{"compound": "yttrium hexaboride", "space_group": "Pm-3m", "method": "r2SCAN meta-GGA", "E_form [eV atom⁻¹]": -0.46}
{"compound": "K2CuSbCl6", "space_group": "Fm-3m", "method": "r2SCAN+rVV10", "computed band gap Eg [eV]": 0.82}
{"compound": "NiCuAl2Si2", "space_group": "P-4m2", "method": "phonons alone in r2SCAN, at 300 K", "electron λ_mfp (300 K, r2SCAN) [nm]": 28.8}
{"compound": "NaUVO6", "space_group": "Cmcm", "method": "r2SCAN+rVV10", "lowest optic-mode frequency ω_opt,min [cm^-1]": -40, "highest zone-centre phonon wavenumber with the longitudinal-optical (LO) correction [cm^-1]": 1035}
{"compound": "calcium bromide chloride", "space_group": "Pnma", "system": "temperature: 300", "method": "Boltzmann equation in PET-MAD, on a structure that the potential relaxed and DFT didn't", "relative coherence contribution to the lattice thermal conductivity at 300 K (BTE, machine-learned potential) [%]": 20, "four-phonon scattering fraction for heat-carrying phonons at 300 K (BTE, MLIP) [%]": 11, "phonon mean-free-path at a normalised accumulated thermal conductivity of 0.5 at 300 K (Peierls–Boltzmann equation, ML interatomic potential) [nm]": 10.9}
{"compound": "BaMg2Ge2O7", "space_group": "Cmcm", "method": "r2SCAN, quasi-harmonic to first order", "mean linear thermal expansion coefficient at 300 K from r2SCAN [ppm/°C]": 0.9, "r2SCAN-calculated mean Grüneisen constant at 300 K": 0.11, "isochoric temperature derivative of pressure at 300 K from r2SCAN [MPa/K]": 0.22, "axial thermal expansivity along a at T = 300 K from r²SCAN [ppm/°C]": 7.6, "axial thermal expansivity along b at T = 300 K from r²SCAN [ppm/°C]": -22.7, "r²SCAN linear thermal expansion coefficient αc at 300 K [ppm/°C]": 17.9}
{"compound": "LiTlO2", "space_group": "Fd-3m", "method": "HSE06 hybrid DFT", "computed band gap Eg [eV]": 2.12}
{"compound": "Nd2Ti2O5S2", "space_group": "I4/mmm", "method": "r2SCAN meta-GGA", "ε∞": 6.20, "lowest optic-mode frequency ω_opt,min [cm^-1]": 63, "highest zone-centre phonon wavenumber with the longitudinal-optical (LO) correction [cm^-1]": 1027, "maximum refractive index n over all polarization directions": 2.49, "largest principal component of the Born dynamical charge on titanium [e]": 7.12}
{"compound": "ScNb2O2N3", "space_group": "Cmcm", "method": "r2SCAN meta-GGA", "volume per atom [Å³/atom]": 13.0}
{"compound": "Pt2TiS6", "space_group": "P-31m", "method": "r2SCAN+rVV10", "E_form [eV atom⁻¹]": -0.76}
{"compound": "K2Al2Sb2O7", "space_group": "P-3m1", "method": "HSE06 hybrid DFT", "computed minimum direct band gap [eV]": 4.74}
{"compound": "HgInCl4", "space_group": "P-1", "method": "HSE06 hybrid DFT", "computed minimum direct band gap [eV]": 3.85}
{"compound": "Li6O2(O2)", "space_group": "C2/m", "method": "r2SCAN meta-GGA", "net magnetization [μB/atom]": 0.00}
{"compound": "Cs2SnBr6", "space_group": "P-3m1", "method": "r2SCAN meta-GGA", "optical dielectric constant calculated with r2SCAN": 3.41}
{"compound": "Rh3ZnAl2", "space_group": "P-3m1", "method": "phonons alone in r2SCAN, at 300 K", "electron λ_mfp (300 K, r2SCAN) [nm]": 52.6}
{"compound": "Ti3Be4B4", "space_group": "I4/mmm", "method": "DFT (PBEsol)", "E_form [eV atom⁻¹]": -0.58}
{"compound": "Cu3MgS8", "space_group": "P2/m", "method": "r2SCAN meta-GGA", "calculated density [g/cm3]": 3.81, "crystal binding energy relative to isolated atoms [eV atom⁻¹]": 3.46, "electronic density of states at the Fermi level N(EF) [per eV per atom]": 0.447}
{"compound": "SrNi3Ge2", "space_group": "P63/mmc", "method": "r2SCAN+rVV10, from the Fermi surface", "average plasma frequency [eV]": 4.89}
{"compound": "MoPo2Se2", "space_group": "P-6m2", "method": "r2SCAN+rVV10", "E_form [eV atom⁻¹]": -0.31}
{"compound": "ThAg2", "space_group": "P6/mmm", "method": "DFT (PBEsol)", "E_form [eV atom⁻¹]": -0.18}
{"compound": "TiGeTe4", "space_group": "Cmc21", "method": "Boltzmann equation in r2SCAN+D4", "isotropic average of the lattice thermal conductivity tensor at 300 K (Boltzmann transport, r2SCAN meta-GGA) [W/m·K]": 2.99, "minimum over directions of the lattice thermal conductivity κl at 300 K from r2SCAN Boltzmann transport [W/m·K]": 0.76, "relative coherence contribution to the lattice thermal conductivity at 300 K (BTE, r2SCAN) [%]": 2}
{"compound": "Ir4PtBe7", "space_group": "P4/mmm", "method": "DFT (PBE)", "net magnetization [μB/atom]": 0.00}
{"compound": "Pt2Ge6Ir2S7", "space_group": "Cmc21", "method": "r2SCAN meta-GGA", "calculated density [g/cm3]": 7.86, "energy relative to competing phases [meV per atom]": 22, "crystal binding energy relative to isolated atoms [eV atom⁻¹]": 4.66}
{"compound": "ZnP4", "space_group": "P41212", "method": "r2SCAN meta-GGA", "me* [m_e]": 1.49}
{"compound": "Li2Al3Si", "space_group": "P-4m2", "method": "r2SCAN meta-GGA", "volume per atom [Å³/atom]": 18.5}
{"compound": "LuOs3B2", "space_group": "P6/mmm", "method": "DFT-LDA", "attenuation length at a wavelength of 30.4 nm from time-dependent DFT [nm]": 15.1, "attenuation length at a wavelength of 58.4 nm from time-dependent DFT [nm]": 5.9, "R(30.4 nm) from TDDFT [%]": 1.83, "R(58.4 nm) from TDDFT [%]": 25.4}
{"compound": "ZrNb3Sn2C2", "space_group": "P3m1", "method": "DFT (PBEsol)", "net magnetization [μB/atom]": 0.00}
{"compound": "Cd3O2Cl2", "space_group": "P2_1/c", "method": "the Wannier-Mott model (on r2SCAN's masses and permittivity)", "a_exc (Wannier-Mott) [Å]": 10.4, "Wannier–Mott exciton Rydberg energy Ry* [eV]": 0.167}
{"compound": "HfVSi", "space_group": "P4/nmm", "method": "r2SCAN meta-GGA", "volume per atom [Å³/atom]": 15.8}
{"compound": "InGaS2", "space_group": "R3m", "method": "r2SCAN+rVV10", "m*_DOS,e [m_e]": 0.20, "m*e along the lightest axis [m_e]": 0.20, "heaviest principal electron mass [m_e]": 0.22, "CB to CB+1 separation ΔE at the CBM k-point [eV]": 1.90, "hole DOS mass [m_e]": 1.06, "mh* along the lightest direction [m_e]": 0.18}
{"compound": "CuScCl4", "space_group": "Cmcm", "method": "HSE06 hybrid DFT", "computed minimum direct band gap [eV]": 2.74}
{"compound": "BaZn2Cl6", "space_group": "P2", "method": "HSE06 hybrid DFT", "computed band gap Eg [eV]": 5.86}